First-principles data

When CaBi₄S₇ (No. 8) is calculated with r2SCAN + spin-orbit coupling (remark: The undoped crystal's own electrons and holes change the coefficient by 10 μV/K or more up to 10¹⁹ per cm³ at 900 K, and the second set's often at heavier doping and lower temperature too. Those values, of which some even have their sign reversed, hang on the gap, and on giving electrons and holes the same relaxation time. r2SCAN usually makes a gap too narrow. HSE06 gives these bands a gap of 1.00 eV), the undoped Seebeck coefficient with scattering by density of states (600 K) is -458 μV/K and the undoped Seebeck coefficient with scattering by density of states (900 K) is -387 μV/K.
When antifluorite potassium chloroplatinate (No. 225) is calculated with r2SCAN + spin-orbit coupling, the undoped Seebeck coefficient with scattering by density of states (900 K) is -1005 μV/K.
We ran r2SCAN + spin-orbit coupling on type-II clathrate germanium (remark: The undoped crystal's own electrons and holes change the coefficient by 10 μV/K or more up to 10¹⁸ per cm³ at 900 K, and the second set's often at heavier doping and lower temperature too. Those values hang on the gap, and on giving electrons and holes the same relaxation time. r2SCAN usually makes a gap too narrow. In the DFT code and without spin-orbit coupling, HSE06 gives these bands a gap of 1.43 eV) and found that its undoped Seebeck coefficient with scattering by density of states (600 K) is -889 μV/K and its undoped Seebeck coefficient with scattering by density of states (900 K) is -609 μV/K.
When BaSn (Cmcm) is calculated with HSE06 + spin-orbit coupling, the undoped Seebeck coefficient with scattering by density of states (300 K) is 16 μV/K, the undoped Seebeck coefficient with scattering by density of states (600 K) is 37 μV/K and the undoped Seebeck coefficient with scattering by density of states (900 K) is 43 μV/K.
We ran HSE06 + spin-orbit coupling on Tl₂SnO₃ (No. 62) and found that its undoped Seebeck coefficient with scattering by density of states (900 K) is -679 μV/K.
We ran HSE06 + spin-orbit coupling on Bi2Te3 (R3m) and found that its undoped Seebeck coefficient with scattering by density of states (300 K) is -408 μV/K, its undoped Seebeck coefficient with scattering by density of states (600 K) is -252 μV/K and its undoped Seebeck coefficient with scattering by density of states (900 K) is -192 μV/K.
We ran r2SCAN + spin-orbit coupling on Ag2GaAlTe4 (I-4) and found that its undoped Seebeck coefficient with scattering by density of states (600 K) is -843 μV/K and its undoped Seebeck coefficient with scattering by density of states (900 K) is -550 μV/K.
We ran r2SCAN + spin-orbit coupling on Cu₂CrS₄ (No. 121) (remark: The undoped crystal's own electrons and holes change the coefficient by 10 μV/K or more up to 10¹⁹ per cm³ at 600 K and up to 10²⁰ at 900 K, and the second set's often at heavier doping and lower temperature too. Those values hang on the gap, and on giving electrons and holes the same relaxation time. r2SCAN usually makes a gap too narrow. HSE06 gives these bands a gap of 1.15 eV) and found that its undoped Seebeck coefficient with scattering by density of states (300 K) is 256 μV/K, its undoped Seebeck coefficient with scattering by density of states (600 K) is 301 μV/K and its undoped Seebeck coefficient with scattering by density of states (900 K) is 250 μV/K.
When Zr3Pd4Bi4 (I-42m) is calculated with r2SCAN + spin-orbit coupling (remark: The undoped crystal's own electrons and holes change the coefficient by 10 μV/K or more up to 10¹⁹ per cm³ at 600 K and up to 10²⁰ at 900 K, and the second set's often at heavier doping and lower temperature too. Those values, of which some even have their sign reversed, hang on the gap, and on giving electrons and holes the same relaxation time. HSE06 gives these bands a gap of 0.54 eV), the undoped Seebeck coefficient with scattering by density of states (300 K) is -685 μV/K, the undoped Seebeck coefficient with scattering by density of states (600 K) is -347 μV/K and the undoped Seebeck coefficient with scattering by density of states (900 K) is -227 μV/K.
We ran r2SCAN + spin-orbit coupling on Zn₂Sn₂SbAs₃ (No. 5) (remark: The undoped crystal's own electrons and holes change the coefficient by 10 μV/K or more up to 10¹⁸ per cm³ at 300 K, up to 10¹⁹ at 600 K and up to 10¹⁹ at 900 K, and the second set's often at heavier doping and lower temperature too. Those values, of which some even have their sign reversed, hang on the gap, and on giving electrons and holes the same relaxation time. r2SCAN usually makes a gap too narrow. HSE06 gives these bands a gap of 0.46 eV) and found that its undoped Seebeck coefficient with scattering by density of states (300 K) is -147 μV/K, its undoped Seebeck coefficient with scattering by density of states (600 K) is -73 μV/K and its undoped Seebeck coefficient with scattering by density of states (900 K) is -54 μV/K.
We ran r2SCAN + spin-orbit coupling on Cu₂SnS₃ (dicopper tin trisulfide) (No. 36) (remark: The undoped crystal's own electrons and holes change the coefficient by 10 μV/K or more up to 10¹⁹ per cm³ at 300 K, up to 10²⁰ at 600 K and up to 10²⁰ at 900 K, and the second set's often at heavier doping and lower temperature too. Those values, of which some even have their sign reversed, hang on the gap, and on giving electrons and holes the same relaxation time. r2SCAN usually makes a gap too narrow. HSE06 gives these bands a gap of 0.70 eV) and found that its undoped Seebeck coefficient with scattering by density of states (300 K) is -63 μV/K, its undoped Seebeck coefficient with scattering by density of states (600 K) is -38 μV/K and its undoped Seebeck coefficient with scattering by density of states (900 K) is -28 μV/K.
When PdSnS (No. 29) is calculated with r2SCAN + spin-orbit coupling (remark: The undoped crystal's own electrons and holes change the coefficient by 10 μV/K or more up to 10¹⁹ per cm³ at 300 K, up to 10²⁰ at 600 K and up to 10²⁰ at 900 K, and the second set's often at heavier doping and lower temperature too. Those values, of which some even have their sign reversed, hang on the gap, and on giving electrons and holes the same relaxation time. r2SCAN usually makes a gap too narrow. HSE06 gives these bands a gap of 0.33 eV), the undoped Seebeck coefficient with scattering by density of states (300 K) is -280 μV/K, the undoped Seebeck coefficient with scattering by density of states (600 K) is -153 μV/K and the undoped Seebeck coefficient with scattering by density of states (900 K) is -112 μV/K.
When ordered CaTe₀.₈S₀.₂ (No. 71) is calculated with r2SCAN + spin-orbit coupling, the undoped Seebeck coefficient with scattering by density of states (900 K) is 201 μV/K.
When CaCuSb (No. 194) is calculated with r2SCAN + spin-orbit coupling (remark: The undoped crystal's own electrons and holes change the coefficient by 10 μV/K or more up to 10¹⁹ per cm³ at 300 K, up to 10²⁰ at 600 K and up to 10²⁰ at 900 K, and the second set's often at heavier doping and lower temperature too. Those values, of which some even have their sign reversed, hang on the overlap, and on giving electrons and holes the same relaxation time. r2SCAN can close a real gap. HSE06 gives these bands a gap of 0.11 eV), the undoped Seebeck coefficient with scattering by density of states (300 K) is 53 μV/K, the undoped Seebeck coefficient with scattering by density of states (600 K) is 37 μV/K and the undoped Seebeck coefficient with scattering by density of states (900 K) is 40 μV/K.
We ran r2SCAN + spin-orbit coupling on Cu₂MgSnSe₄ (copper magnesium tin selenide) (No. 111) (remark: The undoped crystal's own electrons and holes change the coefficient by 10 μV/K or more up to 10²⁰ per cm³ at 300 K, up to 10²¹ at 600 K and up to 10²¹ at 900 K, and the second set's often at heavier doping and lower temperature too. Those values, of which some even have their sign reversed, hang on the overlap, and on giving electrons and holes the same relaxation time. r2SCAN can close a real gap. HSE06 gives these bands a gap of 0.40 eV) and found that its undoped Seebeck coefficient with scattering by density of states (300 K) is -97 μV/K, its undoped Seebeck coefficient with scattering by density of states (600 K) is -73 μV/K and its undoped Seebeck coefficient with scattering by density of states (900 K) is -62 μV/K.
We ran HSE06 + spin-orbit coupling on Be₂SnSiAs₄ (No. 82) and found that its undoped Seebeck coefficient with scattering by density of states (600 K) is -100 μV/K and its undoped Seebeck coefficient with scattering by density of states (900 K) is -107 μV/K.
We ran HSE06 + spin-orbit coupling on CsCl-type thallous iodide (No. 221) and found that its undoped Seebeck coefficient with scattering by density of states (900 K) is -689 μV/K.
We ran r2SCAN + spin-orbit coupling on BiSiTe3 (P-31m) (remark: The undoped crystal's own electrons and holes change the coefficient by 10 μV/K or more up to 10¹⁹ per cm³ at 600 K and up to 10¹⁹ at 900 K, and the second set's often at heavier doping and lower temperature too. Those values, of which some even have their sign reversed, hang on the gap, and on giving electrons and holes the same relaxation time. r2SCAN usually makes a gap too narrow. HSE06 gives these bands a gap of 0.34 eV) and found that its undoped Seebeck coefficient with scattering by density of states (300 K) is -352 μV/K, its undoped Seebeck coefficient with scattering by density of states (600 K) is -218 μV/K and its undoped Seebeck coefficient with scattering by density of states (900 K) is -152 μV/K.
We ran r2SCAN + spin-orbit coupling on AgCdInSe₃ (No. 8) (remark: The undoped crystal's own electrons and holes change the coefficient by 10 μV/K or more up to 10¹⁸ per cm³ at 300 K, up to 10¹⁹ at 600 K and up to 10²⁰ at 900 K, and the second set's often at heavier doping and lower temperature too. Those values, of which some even have their sign reversed, hang on the gap, and on giving electrons and holes the same relaxation time. r2SCAN usually makes a gap too narrow. HSE06 gives these bands a gap of 0.71 eV) and found that its undoped Seebeck coefficient with scattering by density of states (300 K) is -278 μV/K, its undoped Seebeck coefficient with scattering by density of states (600 K) is -136 μV/K and its undoped Seebeck coefficient with scattering by density of states (900 K) is -99 μV/K.
We ran HSE06 + spin-orbit coupling on La₄N₂S₃ (No. 58) and found that its undoped Seebeck coefficient with scattering by density of states (900 K) is -604 μV/K.
We ran r2SCAN + spin-orbit coupling on NbIrSi (No. 62) (remark: The undoped crystal's own electrons and holes change the coefficient by 10 μV/K or more up to 10²¹ per cm³ at 300 K, up to 10²¹ at 600 K and up to 10²¹ at 900 K, and the second set's often at heavier doping and lower temperature too. Those values, of which some even have their sign reversed, hang on the overlap, and on giving electrons and holes the same relaxation time. HSE06 gives these bands no gap) and found that its undoped Seebeck coefficient with scattering by density of states (300 K) is 3 μV/K, its undoped Seebeck coefficient with scattering by density of states (600 K) is 1 μV/K and its undoped Seebeck coefficient with scattering by density of states (900 K) is 1 μV/K.
When Sn₂Te₅ (No. 12) is calculated with r2SCAN + spin-orbit coupling (remark: The undoped crystal's own electrons and holes change the coefficient by 10 μV/K or more up to 10¹⁸ per cm³ at 300 K, up to 10¹⁹ at 600 K and up to 10¹⁹ at 900 K, and the second set's often at heavier doping and lower temperature too. Those values hang on the gap, and on giving electrons and holes the same relaxation time. r2SCAN usually makes a gap too narrow. HSE06 gives these bands a gap of 0.32 eV), the undoped Seebeck coefficient with scattering by density of states (300 K) is 46 μV/K, the undoped Seebeck coefficient with scattering by density of states (600 K) is 68 μV/K and the undoped Seebeck coefficient with scattering by density of states (900 K) is 83 μV/K.
When wurtzite-stannite Cu₂HgGeS₄ (No. 31) is calculated with r2SCAN + spin-orbit coupling (remark: The undoped crystal's own electrons and holes change the coefficient by 10 μV/K or more up to 10¹⁹ per cm³ at 600 K and up to 10²⁰ at 900 K, and the second set's often at heavier doping and lower temperature too. Those values, of which some even have their sign reversed, hang on the gap, and on giving electrons and holes the same relaxation time. r2SCAN usually makes a gap too narrow. HSE06 gives these bands a gap of 1.18 eV), the undoped Seebeck coefficient with scattering by density of states (300 K) is -561 μV/K, the undoped Seebeck coefficient with scattering by density of states (600 K) is -266 μV/K and the undoped Seebeck coefficient with scattering by density of states (900 K) is -172 μV/K.
We ran r2SCAN + spin-orbit coupling on BaCa₂Bi₂ (No. 164) (remark: The undoped crystal's own electrons and holes change the coefficient by 10 μV/K or more up to 10¹⁸ per cm³ at 900 K, and the second set's often at heavier doping and lower temperature too. Those values hang on the gap, and on giving electrons and holes the same relaxation time. r2SCAN usually makes a gap too narrow. HSE06 gives these bands a gap of 1.18 eV) and found that its undoped Seebeck coefficient with scattering by density of states (600 K) is -281 μV/K and its undoped Seebeck coefficient with scattering by density of states (900 K) is -387 μV/K.
We ran HSE06 + spin-orbit coupling on ZnRh₂Se₄ (No. 227) and found that its undoped Seebeck coefficient with scattering by density of states (600 K) is -955 μV/K and its undoped Seebeck coefficient with scattering by density of states (900 K) is -639 μV/K.
We ran r2SCAN + spin-orbit coupling on Bi₄In₂S₉ (No. 165) (remark: The undoped crystal's own electrons and holes change the coefficient by 10 μV/K or more up to 10¹⁸ per cm³ at 600 K and up to 10¹⁹ at 900 K, and the second set's often at heavier doping and lower temperature too. Those values hang on the gap, and on giving electrons and holes the same relaxation time. r2SCAN usually makes a gap too narrow. HSE06 gives these bands a gap of 0.86 eV) and found that its undoped Seebeck coefficient with scattering by density of states (300 K) is -684 μV/K, its undoped Seebeck coefficient with scattering by density of states (600 K) is -351 μV/K and its undoped Seebeck coefficient with scattering by density of states (900 K) is -218 μV/K.
When SrMg₂Bi₂ (No. 164) is calculated with HSE06 + spin-orbit coupling, the undoped Seebeck coefficient with scattering by density of states (300 K) is -820 μV/K, the undoped Seebeck coefficient with scattering by density of states (600 K) is -422 μV/K and the undoped Seebeck coefficient with scattering by density of states (900 K) is -255 μV/K.
When Mg₃HfTi₂N₆ (No. 12) is calculated with HSE06 + spin-orbit coupling, the undoped Seebeck coefficient with scattering by density of states (900 K) is -236 μV/K.
We ran r2SCAN + spin-orbit coupling on CoAsS (Pca21) (remark: The undoped crystal's own electrons and holes change the coefficient by 10 μV/K or more up to 10¹⁸ per cm³ at 900 K, and the second set's often at heavier doping and lower temperature too. Those values hang on the gap, and on giving electrons and holes the same relaxation time. r2SCAN usually makes a gap too narrow. HSE06 gives these bands a gap of 1.73 eV) and found that its undoped Seebeck coefficient with scattering by density of states (600 K) is 595 μV/K and its undoped Seebeck coefficient with scattering by density of states (900 K) is 253 μV/K.
We ran HSE06 + spin-orbit coupling on Al2SbAs (P-4m2) and found that its undoped Seebeck coefficient with scattering by density of states (600 K) is -734 μV/K and its undoped Seebeck coefficient with scattering by density of states (900 K) is -526 μV/K.
We ran r2SCAN + spin-orbit coupling on AgInTeS4 (Imma) (remark: The undoped crystal's own electrons and holes change the coefficient by 10 μV/K or more up to 10¹⁸ per cm³ at 600 K and up to 10¹⁹ at 900 K, and the second set's often at heavier doping and lower temperature too. Those values, of which some even have their sign reversed, hang on the gap, and on giving electrons and holes the same relaxation time. r2SCAN usually makes a gap too narrow. HSE06 gives these bands a gap of 1.16 eV) and found that its undoped Seebeck coefficient with scattering by density of states (600 K) is -663 μV/K and its undoped Seebeck coefficient with scattering by density of states (900 K) is -440 μV/K.
When Cu₃PSe₃S (No. 8) is calculated with r2SCAN + spin-orbit coupling (remark: The undoped crystal's own electrons and holes change the coefficient by 10 μV/K or more up to 10¹⁹ per cm³ at 600 K and up to 10²⁰ at 900 K, and the second set's often at heavier doping and lower temperature too. Those values, of which some even have their sign reversed, hang on the gap, and on giving electrons and holes the same relaxation time. r2SCAN usually makes a gap too narrow. HSE06 gives these bands a gap of 1.10 eV), the undoped Seebeck coefficient with scattering by density of states (300 K) is -473 μV/K, the undoped Seebeck coefficient with scattering by density of states (600 K) is -295 μV/K and the undoped Seebeck coefficient with scattering by density of states (900 K) is -207 μV/K.